Relaxed structures from a DFT study of an N vacancy near the interface of Si3N4 on the polar faces of GaN

They can include metastable forms and reference structures, such as a clean host or a free molecule. Learned potentials proposed many of the starting structures, and made any amorphous part.

A periodic cell (Ga75H21N145Si50, net moment 1 μB), relaxed in r2SCAN:
291
Lattice="11.4786 0 0 -0.4415 11.4701 0 -0.2932 -0.2245 23.9293" pbc="T T T"
H 7.272 10.235 0.034
N 10.164 1.155 0.497
N 0.005 6.562 0.639
N 9.203 4.343 0.741
N 6.998 1.924 0.81
N 3.843 2.674 0.849
N 6.156 4.947 0.767
N 2.159 8.802 0.84
N 10.534 9.576 0.811
N 4.293 11.051 0.771
N 1.682 0.379 0.862
N 0.759 3.477 0.926
N 3.048 5.723 0.866
N 5.258 8.035 0.886
N 8.302 7.311 0.962
N 7.412 10.354 1.026
Ga 8.745 2.441 1.282
Ga 6.524 0.229 1.443
Ga 0.396 1.599 1.427
Ga 5.697 3.133 1.415
Ga 4.75 6.215 1.405
Ga 1.782 6.979 1.389
Ga 10.124 7.793 1.402
Ga 0.839 10.13 1.402
Ga 9.227 10.911 1.351
Ga 3.369 0.861 1.462
Ga 2.585 4.035 1.491
Ga 10.956 4.809 1.487
Ga 7.861 5.516 1.489
Ga 3.91 9.299 1.486
Ga 6.989 8.567 1.571
N 8.796 2.468 3.295
N 9.216 10.9 3.322
N 6.53 0.165 3.401
N 3.473 0.917 3.412
N 0.355 1.696 3.385
N 5.655 3.231 3.373
N 2.572 3.969 3.428
N 10.969 4.792 3.393
N 7.877 5.516 3.405
N 4.813 6.284 3.379
N 1.694 7.053 3.369
N 10.102 7.814 3.35
N 3.907 9.333 3.407
N 0.813 10.086 3.376
N 6.996 8.579 3.474
Ga 1.687 0.411 4.01
Ga 10.085 1.2 4.02
Ga 7.009 1.964 3.968
Ga 3.905 2.703 4.038
Ga 0.808 3.471 4.027
Ga 9.207 4.232 4.012
Ga 6.1 5.001 4.028
Ga 3.027 5.774 3.996
Ga -0.05 6.57 4.042
Ga 8.345 7.305 4.037
Ga 2.123 8.829 4.029
Ga 10.53 9.616 3.998
Ga 7.448 10.396 4.016
Ga 5.223 8.051 4.06
Ga 4.343 11.127 4.057
N 7.004 1.973 5.937
N 10.527 9.634 5.95
N 1.69 0.44 5.975
N 10.089 1.208 5.976
N 3.903 2.728 5.985
N 0.812 3.493 5.975
N 9.212 4.258 5.957
N 6.112 5.017 5.968
N 3.022 5.787 5.956
N -0.066 6.566 5.981
N 8.339 7.329 5.972
N 5.223 8.078 5.993
N 2.13 8.858 5.975
N 7.45 10.4 5.965
N 4.342 11.144 6
Ga 6.557 0.197 6.603
Ga 3.448 0.953 6.628
Ga 0.379 1.717 6.635
Ga 8.758 2.478 6.6
Ga 5.671 3.23 6.602
Ga 2.579 4.008 6.614
Ga 10.981 4.772 6.605
Ga 7.88 5.539 6.575
Ga 4.782 6.284 6.606
Ga 1.714 7.069 6.601
Ga 10.101 7.864 6.608
Ga 7 8.612 6.581
Ga 3.894 9.358 6.612
Ga 0.808 10.135 6.627
Ga 9.212 10.896 6.619
N 8.755 2.5 8.548
N 7.876 5.567 8.509
N 4.786 6.287 8.55
N 1.718 7.085 8.538
N 6.997 8.631 8.521
N 3.894 9.36 8.549
N 6.546 0.203 8.562
N 3.446 0.975 8.578
N 0.386 1.735 8.6
N 5.663 3.241 8.551
N 2.578 4.02 8.57
N 10.993 4.79 8.553
N 10.108 7.906 8.55
N 0.813 10.151 8.59
N 9.212 10.913 8.574
Ga 9.205 4.305 9.133
Ga -0.057 6.604 9.138
Ga 8.337 7.358 9.12
Ga 5.235 8.082 9.132
Ga 10.086 1.233 9.197
Ga 6.99 1.988 9.195
Ga 3.897 2.756 9.234
Ga 6.126 5.02 9.165
Ga 3.012 5.801 9.208
Ga 2.132 8.861 9.209
Ga 7.441 10.406 9.186
Ga 4.316 11.15 9.171
Ga 1.704 0.451 9.273
Ga 0.835 3.519 9.255
Ga 10.541 9.682 9.281
N 8.353 7.394 11.032
N 10.066 1.266 11.132
N 9.2 4.362 11.053
N 6.14 5.004 11.115
N -0.065 6.652 11.053
N 5.252 8.056 11.063
N 4.275 11.12 11.102
N 1.709 0.457 11.236
N 6.99 1.992 11.162
N 3.895 2.781 11.191
N 3.002 5.819 11.153
N 2.142 8.851 11.156
N 7.426 10.422 11.151
N 0.833 3.551 11.254
N 10.545 9.758 11.304
Ga 6.47 0.186 11.703
Ga 8.777 2.587 11.694
Ga 10.962 4.888 11.657
Ga 7.872 5.644 11.711
Ga 4.793 6.267 11.707
Ga 10.097 7.916 11.741
Ga 7.007 8.61 11.677
Ga 3.934 9.306 11.702
Ga 5.664 3.246 11.792
Ga 1.665 7.073 11.799
Ga 3.475 0.98 11.87
Ga 0.352 1.732 11.852
Ga 9.129 11.026 11.859
Ga 2.607 4.078 11.958
Ga 0.918 10.139 11.962
H 3.67 1.126 13.438
H 0.22 1.543 13.391
N 6.12 0.085 13.539
N 8.967 2.987 13.54
N 10.798 5.235 13.587
N 8.078 5.801 13.625
N 5.012 6.139 13.608
N 10.002 7.844 13.644
N 7.002 8.317 13.563
N 1.383 7.19 13.715
N 4.065 8.746 13.667
N 2.951 4.338 13.84
N 9.053 0.044 13.897
N 5.582 3.198 13.911
N 1.532 9.911 13.871
H -0.015 4.566 14.008
H 4.275 9.682 14.05
H 6.555 3.468 14.106
Si 9.156 4.607 14.074
Si 8.402 7.441 14.143
Si 5.505 7.662 14.139
Si -0.214 6.861 14.289
Si 4.549 4.715 14.419
Si 2.358 8.44 14.375
H 0.485 2.715 14.473
H 9.346 11.018 14.467
Si 5.66 1.415 14.593
Si 6.996 11.226 14.573
Si 8.87 1.754 14.7
N 0.556 3.468 15.161
Si 0.858 10.693 15.17
N 7.3 1.415 15.287
Si 2.171 3.991 15.313
N 1.521 0.889 15.495
N 10.638 10.713 15.635
N 9.196 4.354 15.74
N 5.705 7.693 15.844
N 4.697 0.583 15.883
N 10.109 1.875 15.912
N 3.357 2.844 15.921
N 8.463 7.85 15.857
N 6.662 10.216 15.876
N 2.781 8.209 16.023
N -0.399 6.765 16.054
Si 10.612 3.496 16.164
N 4.689 4.93 16.18
Si -0.096 0.848 16.301
Si 3.023 1.265 16.286
H 9.009 5.128 16.363
Si 7.048 8.618 16.415
N 1.946 5.32 16.452
Si 4.339 8.053 16.713
N 1.249 10.11 16.779
Si 5.356 10.957 16.829
Si 9.775 7.54 16.922
H 6.392 2.18 17.085
Si 4.497 3.437 17.084
Si 0.483 5.743 17.223
Si -0.388 10.194 17.24
Si 3.425 5.504 17.298
N 4.3 9.699 17.315
Si 2.568 9.387 17.406
N 11.046 4.181 17.636
N 5.662 2.406 17.767
H 6.74 6.051 17.833
N 2.59 1.428 17.942
N 10.351 8.871 17.917
N -0.141 0.298 17.996
N 3.919 6.965 18.01
N 6.928 0.141 18.136
N 9.329 6.412 18.13
N 7.091 8.799 18.127
N 3.445 4.115 18.316
H 2.054 0.677 18.354
H 8.767 1.965 18.574
N 0.61 6.622 18.737
Si 7.824 5.92 18.817
Si 7.442 10.367 18.864
Si 2.611 2.793 19.004
Si 9.95 3.802 18.996
Si 5.963 1.238 19.099
N 9.603 2.111 19.14
N 2.388 9.116 19.11
N 8.274 4.312 19.234
Si 10.4 0.627 19.448
Si 10.505 6.426 19.419
Si 3.402 7.71 19.485
N 9.056 10.603 19.499
Si 10.18 9.211 19.628
Si 6.481 8.176 19.679
N 4.973 -0.004 19.893
N 1.148 2.905 19.98
N 5.733 4.626 20.133
N 10.646 4.853 20.14
N 4.843 8.284 20.149
N 3.734 2.362 20.206
Si 1.623 6.471 20.278
N 7.419 6.869 20.254
N 6.717 9.814 20.314
N 6.43 2.293 20.4
N 9.898 7.716 20.37
N 2.147 0.306 20.48
Si 7.235 3.823 20.485
N 0.094 9.754 20.53
Si 1.807 10.058 20.467
Si 0.75 4.439 20.701
Si 3.761 0.764 20.783
Si 4.953 3.284 20.815
Si 4.866 9.929 20.771
Si 1.111 1.511 21.093
H -0.279 10.505 21.127
N 10.993 0.82 21.183
Si 8.65 7.342 21.493
H 0.404 8.089 21.55
N 3.17 9.901 21.627
N 0.737 7.14 21.719
Si 7.285 10.084 21.931
N 8.378 0.249 22.188
N 7.437 4.106 22.222
N 4.555 3.603 22.448
N 0.587 4.693 22.43
N 9.476 5.985 22.444
N 8.177 8.711 22.357
N 5.556 10.215 22.392
N 4.08 0.924 22.464
Si 9.816 1.164 22.548
H 5.637 6.018 22.469
H 7.584 0.78 22.566
N 1.665 2.238 22.573
N 10.113 2.91 22.589
Si -0.251 6.145 22.776
Si 8.998 4.304 22.899
Si 5.866 4.637 22.949
Si 4.04 10.809 22.949
Si 3.424 2.378 23.056
Si 0.343 3.215 23.148
H 1.912 8.568 23.747
H 10.157 9.329 23.72
H 5.011 7.867 23.796
H 7.975 7.227 23.879

A periodic cell (Ga75H21N145Si50, charge -2, net moment 1 μB), relaxed in r2SCAN:
291
Lattice="11.4786 0 0 -0.4415 11.4701 0 -0.2932 -0.2245 23.9293" pbc="T T T"
H 7.263 10.241 0.03
N 10.175 1.145 0.482
N 6.147 4.954 0.643
N 0.02 6.561 0.642
N 9.227 4.346 0.746
N 7.003 1.917 0.803
N 2.161 8.798 0.838
N 10.535 9.568 0.806
N 4.293 11.044 0.769
N 1.685 0.368 0.866
N 3.829 2.648 0.866
N 0.765 3.474 0.926
N 3.046 5.718 0.867
N 8.303 7.31 0.949
N 5.255 8.038 0.876
N 7.409 10.351 1.021
Ga 8.744 2.444 1.264
Ga 5.711 3.177 1.323
Ga 4.78 6.183 1.34
Ga 9.227 10.907 1.342
Ga 6.525 0.234 1.438
Ga 0.4 1.594 1.421
Ga 7.817 5.5 1.423
Ga 1.792 6.975 1.395
Ga 10.122 7.782 1.394
Ga 0.837 10.12 1.401
Ga 3.372 0.849 1.472
Ga 2.593 4.029 1.489
Ga 10.964 4.808 1.492
Ga 3.914 9.291 1.483
Ga 6.986 8.56 1.56
N 8.799 2.465 3.281
N 5.657 3.234 3.33
N 10.103 7.808 3.344
N 9.217 10.897 3.315
N 6.529 0.162 3.396
N 3.473 0.908 3.419
N 0.356 1.692 3.381
N 2.573 3.966 3.428
N 10.975 4.789 3.397
N 7.873 5.511 3.365
N 4.816 6.28 3.35
N 1.697 7.052 3.371
N 3.908 9.329 3.404
N 0.812 10.08 3.376
N 6.996 8.577 3.465
Ga 7.004 1.972 3.938
Ga 1.687 0.407 4.008
Ga 10.082 1.199 4.01
Ga 3.919 2.703 4.016
Ga 0.811 3.467 4.025
Ga 9.2 4.234 3.99
Ga 6.101 4.996 3.999
Ga 3.039 5.772 3.98
Ga -0.048 6.567 4.038
Ga 8.341 7.292 4.015
Ga 5.223 8.039 4.043
Ga 2.126 8.826 4.028
Ga 10.527 9.611 3.993
Ga 7.448 10.393 4.007
Ga 4.347 11.121 4.055
N 7.003 1.972 5.922
N 9.212 4.257 5.944
N 3.026 5.784 5.949
N 10.527 9.629 5.948
N 1.69 0.437 5.975
N 10.089 1.205 5.97
N 3.907 2.725 5.974
N 0.814 3.489 5.975
N 6.113 5.014 5.953
N -0.063 6.563 5.98
N 8.338 7.323 5.959
N 5.224 8.074 5.984
N 2.132 8.855 5.976
N 7.451 10.396 5.96
N 4.344 11.14 5.999
Ga 6.559 0.198 6.593
Ga 3.45 0.952 6.62
Ga 0.378 1.713 6.631
Ga 8.755 2.477 6.586
Ga 5.673 3.229 6.589
Ga 2.583 4.005 6.604
Ga 10.978 4.769 6.597
Ga 7.879 5.535 6.564
Ga 4.785 6.28 6.595
Ga 1.717 7.064 6.595
Ga 10.099 7.858 6.598
Ga 7.001 8.607 6.57
Ga 3.897 9.354 6.608
Ga 0.809 10.132 6.624
Ga 9.212 10.894 6.613
N 8.754 2.499 8.543
N 5.662 3.241 8.548
N 7.875 5.565 8.505
N 4.785 6.286 8.546
N 1.718 7.083 8.538
N 10.107 7.901 8.546
N 6.997 8.629 8.518
N 6.546 0.202 8.559
N 3.446 0.974 8.577
N 0.386 1.733 8.601
N 2.578 4.018 8.567
N 10.992 4.788 8.552
N 3.894 9.358 8.55
N 0.815 10.149 8.592
N 9.211 10.911 8.573
Ga 9.204 4.303 9.126
Ga -0.058 6.602 9.133
Ga 8.336 7.356 9.114
Ga 5.237 8.079 9.128
Ga 10.085 1.232 9.192
Ga 6.989 1.987 9.189
Ga 3.897 2.755 9.229
Ga 6.125 5.019 9.158
Ga 3.013 5.798 9.203
Ga 2.131 8.859 9.207
Ga 7.44 10.405 9.181
Ga 4.318 11.15 9.167
Ga 1.704 0.45 9.272
Ga 0.835 3.517 9.25
Ga 10.541 9.677 9.276
N 8.353 7.392 11.032
N 10.066 1.265 11.132
N 9.199 4.361 11.052
N 6.139 5.004 11.115
N -0.066 6.65 11.054
N 5.253 8.054 11.064
N 4.274 11.119 11.105
N 1.712 0.457 11.243
N 6.99 1.991 11.163
N 3.894 2.781 11.193
N 3.002 5.817 11.156
N 2.143 8.848 11.16
N 7.425 10.422 11.154
N 0.835 3.55 11.257
N 10.549 9.755 11.306
Ga 6.47 0.186 11.704
Ga 8.776 2.585 11.69
Ga 10.962 4.886 11.652
Ga 7.871 5.643 11.707
Ga 4.793 6.265 11.705
Ga 10.097 7.916 11.738
Ga 7.008 8.609 11.675
Ga 3.934 9.304 11.699
Ga 5.664 3.246 11.788
Ga 1.663 7.071 11.798
Ga 3.477 0.981 11.871
Ga 0.352 1.732 11.852
Ga 9.132 11.02 11.857
Ga 2.606 4.077 11.957
Ga 0.917 10.138 11.962
H 3.685 1.135 13.443
H 0.215 1.564 13.394
N 6.116 0.092 13.546
N 8.963 2.986 13.54
N 10.794 5.233 13.589
N 8.075 5.8 13.627
N 5.009 6.139 13.611
N 9.998 7.84 13.647
N 6.999 8.314 13.565
N 1.379 7.189 13.721
N 4.064 8.742 13.672
N 2.945 4.34 13.847
N 9.044 0.053 13.913
N 5.576 3.201 13.92
N 1.539 9.909 13.88
H -0.018 4.564 14.009
H 6.549 3.47 14.112
Si 9.152 4.606 14.073
Si 8.399 7.44 14.145
Si 5.503 7.661 14.141
H 4.272 9.68 14.052
Si -0.219 6.858 14.293
Si 4.544 4.715 14.422
Si 2.357 8.437 14.38
H 0.479 2.719 14.477
H 9.339 11.024 14.474
Si 5.652 1.421 14.6
Si 6.989 11.236 14.584
Si 8.864 1.756 14.704
N 0.552 3.469 15.171
Si 0.863 10.692 15.175
N 7.293 1.424 15.294
Si 2.168 3.992 15.321
N 1.523 0.889 15.493
N 10.642 10.713 15.635
N 9.187 4.351 15.74
N 5.704 7.696 15.847
N 4.694 0.59 15.895
N 10.108 1.874 15.91
N 3.357 2.851 15.929
N 8.459 7.852 15.86
N 6.655 10.222 15.882
N 2.777 8.203 16.028
N -0.408 6.759 16.059
Si 10.604 3.495 16.171
N 4.687 4.935 16.181
Si -0.095 0.849 16.3
Si 3.02 1.271 16.292
H 8.996 5.122 16.365
Si 7.044 8.625 16.421
N 1.94 5.315 16.463
Si 4.338 8.056 16.716
N 1.25 10.112 16.787
Si 5.355 10.966 16.847
Si 9.767 7.535 16.93
H 6.409 2.204 17.115
Si 4.504 3.441 17.093
Si 0.473 5.735 17.231
Si -0.39 10.198 17.243
Si 3.424 5.507 17.302
N 4.294 9.702 17.311
Si 2.566 9.383 17.415
N 11.026 4.182 17.643
N 5.668 2.422 17.788
N 2.568 1.446 17.935
H 6.702 6.075 17.904
N 10.351 8.87 17.914
N -0.145 0.304 17.992
N 3.92 6.967 18.01
N 6.919 0.147 18.143
N 9.316 6.41 18.139
N 7.087 8.807 18.129
N 3.463 4.13 18.329
H 2.049 0.693 18.366
H 8.701 1.965 18.656
N 0.605 6.616 18.737
Si 7.813 5.932 18.86
Si 7.438 10.375 18.866
Si 2.628 2.8 19.012
Si 9.899 3.81 19
Si 5.966 1.246 19.143
N 9.588 2.115 19.133
N 2.388 9.103 19.114
N 8.216 4.311 19.241
Si 10.392 0.634 19.445
Si 10.502 6.423 19.425
Si 3.41 7.7 19.494
N 9.057 10.605 19.486
Si 10.184 9.214 19.63
Si 6.492 8.185 19.692
N 4.96 -0.03 19.883
N 1.167 2.909 19.986
N 10.628 4.846 20.139
N 4.851 8.285 20.144
N 3.778 2.336 20.159
Si 1.625 6.462 20.281
N 7.455 6.913 20.27
N 6.721 9.822 20.317
N 6.46 2.237 20.441
N 9.925 7.72 20.374
N 2.15 0.303 20.471
Si 7.19 3.808 20.53
N 0.096 9.763 20.524
Si 1.811 10.054 20.47
N 5.728 4.712 20.617
Si 0.739 4.435 20.702
Si 3.765 0.758 20.775
Si 4.866 9.926 20.773
Si 4.963 3.253 20.859
Si 1.113 1.506 21.092
H -0.274 10.525 21.109
N 10.995 0.819 21.166
Si 8.676 7.362 21.508
H 0.423 8.088 21.555
N 3.165 9.88 21.631
N 0.758 7.139 21.722
Si 7.293 10.103 21.934
N 8.385 0.262 22.165
N 7.503 4.092 22.24
H 7.573 0.843 22.403
N 0.595 4.69 22.428
N 8.215 8.749 22.352
N 5.556 10.215 22.39
N 4.061 0.91 22.459
Si 9.823 1.166 22.547
N 4.479 3.577 22.477
N 9.503 6.006 22.453
N 1.652 2.215 22.577
N 10.138 2.907 22.586
Si 5.832 4.749 22.646
H 5.679 6.229 22.621
Si -0.233 6.147 22.785
Si 9.025 4.306 22.908
Si 4.036 10.803 22.949
Si 3.41 2.365 23.076
Si 0.349 3.209 23.149
H 1.915 8.562 23.746
H 10.153 9.323 23.715
H 5.018 7.872 23.786
H 7.97 7.23 23.868

A periodic cell (Ga75H21N145Si50, charge +2, net moment 1 μB), relaxed in r2SCAN:
291
Lattice="11.4786 0 0 -0.4415 11.4701 0 -0.2932 -0.2245 23.9293" pbc="T T T"
H 7.304 10.219 0.009
N 10.224 1.217 0.409
N 9.23 4.275 0.67
N 1.733 0.348 0.829
N 7.02 1.893 0.777
N 6.202 4.917 0.76
N 4.345 11.009 0.766
N 3.903 2.648 0.876
N 3.079 5.708 0.867
N 0.022 6.446 0.878
N 5.299 8.015 0.886
N 2.184 8.761 0.896
N 10.574 9.58 0.905
N 0.829 3.499 0.963
N 8.347 7.289 0.968
N 7.455 10.344 0.999
Ga 8.751 2.414 1.268
Ga 9.261 10.917 1.331
Ga 6.563 0.205 1.448
Ga 0.46 1.584 1.395
Ga 5.751 3.108 1.436
Ga 4.789 6.2 1.412
Ga 3.415 0.825 1.467
Ga 7.901 5.486 1.488
Ga 1.827 6.945 1.498
Ga 10.157 7.793 1.494
Ga 3.946 9.268 1.503
Ga 0.882 10.115 1.452
Ga 2.678 4.026 1.556
Ga 10.946 4.729 1.574
Ga 7.029 8.556 1.568
N 8.812 2.456 3.272
N 9.235 10.905 3.304
N 6.551 0.151 3.393
N 3.497 0.9 3.408
N 0.381 1.684 3.352
N 5.685 3.217 3.378
N 7.904 5.496 3.396
N 4.837 6.268 3.378
N 1.723 7.033 3.435
N 10.117 7.805 3.41
N 3.93 9.317 3.415
N 0.842 10.08 3.406
N 2.604 3.957 3.462
N 10.972 4.749 3.453
N 7.02 8.568 3.465
Ga 1.71 0.406 4.017
Ga 10.107 1.196 4.006
Ga 7.031 1.944 3.975
Ga 0.833 3.445 4.047
Ga 9.207 4.205 4.043
Ga 6.123 4.988 4.033
Ga 3.064 5.76 4.043
Ga 10.546 9.622 4.01
Ga 7.47 10.386 4.012
Ga 3.938 2.68 4.05
Ga -0.037 6.545 4.073
Ga 8.352 7.289 4.054
Ga 5.248 8.039 4.062
Ga 2.149 8.822 4.059
Ga 4.367 11.109 4.059
N 7.009 1.963 5.935
N 1.695 0.441 5.97
N 10.093 1.207 5.957
N 3.916 2.72 5.986
N 0.822 3.484 5.981
N 9.205 4.249 5.973
N 6.118 5.011 5.967
N 3.036 5.778 5.981
N -0.064 6.557 6
N 8.333 7.318 5.979
N 5.23 8.069 5.989
N 2.137 8.853 5.991
N 10.527 9.634 5.953
N 7.452 10.391 5.955
N 4.35 11.136 5.994
Ga 6.561 0.188 6.599
Ga 3.457 0.947 6.616
Ga 0.379 1.711 6.627
Ga 8.759 2.466 6.6
Ga 5.68 3.226 6.602
Ga 2.589 3.996 6.619
Ga 10.98 4.759 6.605
Ga 7.876 5.534 6.589
Ga 4.795 6.281 6.617
Ga 1.719 7.061 6.605
Ga 10.094 7.86 6.6
Ga 6.999 8.608 6.583
Ga 3.905 9.35 6.61
Ga 0.81 10.135 6.619
Ga 9.208 10.897 6.608
N 8.741 2.498 8.541
N 5.656 3.247 8.549
N 10.978 4.785 8.547
N 7.858 5.57 8.52
N 1.707 7.082 8.537
N 10.081 7.905 8.539
N 6.976 8.631 8.521
N 3.891 9.359 8.542
N 6.534 0.201 8.557
N 3.441 0.979 8.558
N 0.369 1.738 8.581
N 2.571 4.018 8.568
N 4.779 6.292 8.556
N 0.801 10.158 8.577
N 9.187 10.917 8.557
Ga 9.187 4.303 9.117
Ga -0.078 6.606 9.103
Ga 8.31 7.364 9.123
Ga 5.221 8.083 9.144
Ga 4.3 11.15 9.148
Ga 1.696 0.468 9.233
Ga 10.072 1.232 9.174
Ga 6.976 1.988 9.18
Ga 3.89 2.755 9.218
Ga 0.824 3.518 9.233
Ga 6.108 5.024 9.172
Ga 3.008 5.8 9.197
Ga 2.124 8.865 9.176
Ga 10.518 9.683 9.236
Ga 7.422 10.399 9.179
N 9.168 4.363 11.038
N -0.108 6.662 11.013
N 8.298 7.409 11.042
N 10.041 1.267 11.107
N 6.963 1.996 11.147
N 6.102 5.018 11.128
N 2.987 5.823 11.144
N 5.212 8.063 11.085
N 2.116 8.866 11.12
N 4.239 11.129 11.08
N 1.694 0.501 11.189
N 3.878 2.786 11.175
N 0.81 3.558 11.23
N 10.501 9.765 11.246
N 7.388 10.412 11.151
Ga 10.937 4.893 11.6
Ga 6.436 0.191 11.661
Ga 8.75 2.581 11.658
Ga 7.841 5.645 11.687
Ga 4.764 6.28 11.738
Ga 1.634 7.081 11.714
Ga 10.056 7.93 11.692
Ga 6.95 8.613 11.718
Ga 3.898 9.324 11.687
Ga 3.457 0.993 11.838
Ga 0.325 1.745 11.816
Ga 5.643 3.253 11.775
Ga 0.859 10.183 11.832
Ga 9.098 11.025 11.81
Ga 2.585 4.079 11.916
H 3.768 1.189 13.432
H 0.186 1.538 13.354
N 6.046 0.06 13.489
N 8.941 2.964 13.508
N 10.768 5.237 13.527
N 8.04 5.783 13.609
N 1.325 7.222 13.621
N 9.938 7.851 13.596
N 6.909 8.295 13.633
N 4.954 6.146 13.664
N 4 8.764 13.722
N 1.462 10.036 13.69
N 2.935 4.299 13.807
N 9.001 0.03 13.865
N 5.546 3.201 13.899
H -0.036 4.578 13.945
Si 9.135 4.588 14.006
H 6.52 3.445 14.116
Si 8.35 7.421 14.112
H 4.22 9.71 14.074
Si -0.261 6.869 14.186
Si 5.399 7.663 14.237
Si 2.21 8.553 14.224
H 0.439 2.699 14.365
Si 4.519 4.687 14.408
H 9.275 10.98 14.417
Si 5.546 1.391 14.521
Si 6.927 11.238 14.504
Si 8.806 1.731 14.658
N 0.522 3.433 15.08
Si 0.883 10.719 15.086
N 7.221 1.409 15.224
Si 2.144 3.912 15.242
N 1.473 0.921 15.434
N 10.682 10.651 15.628
N 9.209 4.336 15.673
N 8.448 7.866 15.823
N 6.589 10.239 15.809
N 4.641 0.543 15.883
N 10.056 1.822 15.876
N 3.318 2.78 15.888
N -0.397 6.761 15.95
N 5.605 7.704 15.996
Si 10.588 3.432 16.072
Si -0.125 0.816 16.238
N 4.649 4.865 16.203
H 9.155 5.183 16.215
Si 2.953 1.216 16.29
Si 7.042 8.681 16.345
N 1.922 5.245 16.391
N 1.393 10.229 16.726
Si 9.82 7.589 16.823
Si 5.38 11.014 16.813
H 7.217 5.502 16.861
N 2.642 7.926 16.913
H 6.367 2.172 17.089
Si 4.439 3.335 17.062
Si 0.42 5.656 17.07
Si 4.352 7.995 17.079
Si -0.265 10.205 17.218
Si 3.371 5.344 17.284
N 4.346 9.726 17.396
Si 2.645 9.564 17.542
N 11.018 4.131 17.555
N 5.62 2.376 17.761
N 10.484 8.856 17.884
N -0.086 0.31 17.961
N 2.514 1.384 17.964
N 9.412 6.403 17.996
N 7.262 9.017 18.011
N 6.952 0.231 18.123
Si 7.836 5.727 18.165
H 1.903 0.654 18.304
N 3.364 3.986 18.3
N 3.896 6.619 18.432
Si 2.141 7.463 18.521
N 0.696 6.532 18.605
Si 9.847 3.791 18.84
Si 7.527 10.516 18.822
H 8.675 1.916 18.872
Si 2.497 2.736 19.043
N 8.154 4.27 19.024
Si 5.941 1.252 19.123
N 6.798 6.666 19.122
N 9.631 2.118 19.159
N 2.206 9.054 19.161
Si 10.512 6.454 19.338
Si 10.495 0.653 19.434
Si 6.665 8.308 19.452
N 9.134 10.658 19.462
Si 10.188 9.231 19.574
Si 5.193 6.384 19.686
N 4.998 -0.064 19.901
N 10.502 4.885 20.027
N 1.01 2.861 20.064
N 3.644 2.324 20.244
N 5.494 4.78 20.215
N 9.743 7.702 20.221
N 5.126 8.069 20.228
N 6.825 9.851 20.255
N 6.35 2.392 20.373
Si 7.113 3.942 20.351
N 2.176 0.232 20.577
N 0.068 9.712 20.569
Si 1.797 9.983 20.581
Si 3.799 0.713 20.803
Si 4.866 3.295 20.796
Si 4.903 9.759 20.791
Si 0.067 4.025 20.966
N 11.054 0.781 21.214
Si 1.169 1.457 21.19
H -0.331 10.425 21.193
N 3.238 9.803 21.649
Si 9.5 7.686 21.938
Si 7.391 10.149 21.885
H 0.33 8.373 22.042
N 8.412 0.356 22.098
N 7.448 4.199 22.092
N 8.421 8.892 22.338
N 10.364 3.067 22.364
N 0.672 4.886 22.369
N 5.645 10.156 22.362
N 4.147 0.881 22.474
H 7.61 0.886 22.456
Si 9.893 1.183 22.502
N 4.584 3.589 22.455
H 5.63 6.045 22.548
N -0.305 7.768 22.527
N 1.767 2.293 22.606
N 9.525 5.981 22.58
Si 8.984 4.376 22.858
Si 5.88 4.641 22.948
Si 4.133 10.767 22.955
Si 3.523 2.345 23.092
Si -0.289 6.183 23.07
Si 0.575 3.365 23.224
H 5.041 7.848 23.796
H 1.916 8.534 23.806
H 10.301 9.292 23.818
H 8.015 7.144 23.883
